DFT results

At the RPBE//r2SCAN+rVV10 level, the removal of one surface atom as CO2(g) on diamond(100)-(2×1), with one H on each dimer atom, after adsorbing 2.0 O per nm² (surface unit cell of 1.01 nm²) (remark: not checked against measurements; a rebuilt layer, which a real surface needn't reach; an upper bound) shows a removal energy (at the easiest site found, with any ligands taken from the surface) of 0.73 eV.